Simulation summary

| crystal | space group | case | theory | remark | result |
|---|---|---|---|---|---|
| cubic gallium monoarsenide (GaAs) | F-43m | substitutional As on the Ga site at the As-core 30° Shockley partial, Burgers vector 1/6⟨112⟩, line along ⟨110⟩, glide plane (111), core structure: glide set, with its core atoms paired along the line, one defect per 16.0 Å of line | HSE06 on r²SCAN geometries | the same calculation in r2SCAN missed its lab check in Si | binding energy to the dislocation (positive = attractive) for a mid-gap Fermi level, charge state 0 at the core and +1 in the bulk 0.85 eV; binding energy to the dislocation in charge state 0 (positive = attractive) 1.03 eV |
| cubic copper (Cu) | Fm-3m | substitutional Ti (Cu site) at the 1/2⟨110⟩ dislocation of edge character, dislocation with b = 1/2⟨110⟩ lying along ⟨112⟩ in the (111) slip plane, defect–image distance 8.7 Å along the line | r²SCAN on PBEsol geometries | this method missed its lab check | binding energy to the dislocation (positive = attractive) 0.24 eV |
| SiC | P63mc | Ti on Si's site at the Si core of the basal 30° Shockley partial, 4H polytype, Burgers vector 1/3⟨1-100⟩, line along ⟨11-20⟩, glide plane (0001), core structure: glide set, with its core atoms paired along the line, one defect per 12.3 Å of line | HSE06 on r²SCAN geometries | the same calculation in r2SCAN missed its lab check in Si | binding energy to the dislocation in charge state 0 (positive = attractive) 0.63 eV |
| cubic wolfram (W) | Im-3m | substitutional Fe (W site) at the 1/2⟨111⟩ dislocation of edge character, dislocation with b = 1/2⟨111⟩ lying along ⟨112⟩ in the (110) slip plane, defect–image distance 7.7 Å along the line | DFT-PBEsol | the same calculation in r2SCAN missed its lab check | binding energy to the dislocation (positive = attractive) 1.42 eV |
| cubic germanium (Ge) | Fd-3m | zinc replacing germanium at the Shockley partial of 90° character, Burgers vector 1/6⟨112⟩, line along ⟨110⟩, glide plane (111), core structure: glide set, with the double-period reconstruction, one defect per 16.1 Å of line | HSE06 on r²SCAN geometries | the same calculation in r2SCAN missed its lab check in Si; an electronic state is unsure | binding energy to the dislocation in charge state -2 (positive = attractive) 0.56 eV |
| hexagonal gallium mononitride (GaN) | P63mc | Al substituting for Ga at a c-type threading screw dislocation (TSD), b = [0001], line direction [0001], lowest-energy core found, one defect every 10.4 Å along the line | DFT-r2SCAN | this method missed its lab check in Si | segregation energy to the dislocation with E_F at VBM + 1.02 eV, sign chosen so that positive means attraction 0.08 eV; segregation energy to the dislocation with E_F at VBM + 2.25 eV, sign chosen so that positive means attraction 0.08 eV |
| cubic elemental silicon (Si) | Fd-3m | Cr_i at the 90° Shockley partial, Burgers vector 1/6⟨112⟩, line along ⟨110⟩, glide plane (111), core structure: glide set, with the double-period reconstruction, one defect per 15.4 Å of line | dielectric-dependent r²SCAN hybrid on r²SCAN geometries | the same calculation in r2SCAN missed its lab check | binding energy to the dislocation in charge state +1 (positive = attractive) 0.45 eV |
| cubic molybdenum (Mo) | Im-3m | Ag solute substituting for Mo at the 71° mixed dislocation with Burgers vector 1/2⟨111⟩, dislocation with b = 1/2⟨111⟩ lying along ⟨111⟩ in the (110) slip plane, defect–image distance 8.1 Å along the line | r²SCAN on PBEsol geometries | this method missed its lab check in other metals | binding energy to the dislocation (positive = attractive) 0.95 eV |
| cubic iridium (Ir) | Fm-3m | substitutional S (Ir site) at the 1/2⟨110⟩ dislocation of edge character, dislocation with b = 1/2⟨110⟩ lying along ⟨112⟩ in the (111) slip plane, defect–image distance 9.4 Å along the line | RPBE on PBEsol geometries | the same calculation in r2SCAN missed its lab check in other metals | binding energy to the dislocation (positive = attractive) 3.10 eV |
| cubic elemental rhodium (Rh) | Fm-3m | substitutional Sc (Rh site) at the 1/2⟨110⟩ dislocation of edge character, dislocation with b = 1/2⟨110⟩ lying along ⟨112⟩ in the (111) slip plane, defect–image distance 9.3 Å along the line | RPBE on PBEsol geometries | the same calculation in r2SCAN missed its lab check in other metals | binding energy to the dislocation (positive = attractive) 0.59 eV |
| cubic aluminium (Al) | Fm-3m | substitutional Re (Al site) at the 1/2⟨110⟩ dislocation of edge character, dislocation with b = 1/2⟨110⟩ lying along ⟨112⟩ in the (111) slip plane, defect–image distance 9.8 Å along the line | DFT-PBEsol | the same calculation in r2SCAN missed its lab check | binding energy to the dislocation (positive = attractive) 0.07 eV |
| cubic indium monophosphide (InP) | F-43m | Be_In substitutional defect at a 90° Shockley partial with In core, Burgers vector 1/6⟨112⟩, line along ⟨110⟩, glide plane (111), core structure: glide set, with the double-period reconstruction, one defect per 16.7 Å of line | HSE06 on r²SCAN geometries | the same calculation in r2SCAN missed its lab check in Si; includes the potential of a charged line, which depends on the cell | segregation energy to the dislocation with E_F at VBM + 0.82 eV, sign chosen so that positive means attraction 0.90 eV; segregation energy to the dislocation with E_F at VBM + 1.35 eV, sign chosen so that positive means attraction -0.07 eV |
| cubic carbon (C) | Fd-3m | oxygen replacing carbon at the Shockley partial of 90° character, Burgers vector 1/6⟨112⟩, line along ⟨110⟩, glide plane (111), core structure: glide set, with the double-period reconstruction, one defect per 10.1 Å of line | HSE06 on r²SCAN geometries | the same calculation in r2SCAN missed its lab check in Si | binding energy to the dislocation in charge state 0 (positive = attractive) 3.23 eV; binding energy to the dislocation in charge state +1 (positive = attractive) 2.35 eV; binding energy to the dislocation in charge state -1 (positive = attractive) 4.21 eV |